First-principles data

* NbSb₁₃Te₂₁ [R3, no. 146]: B3PW91 (remark: doubtful) theoretical largest eigenvalue gap in the neighborhood of the Fermi level 0.781 eV, theoretical HOMO-LUMO gap 0.781 eV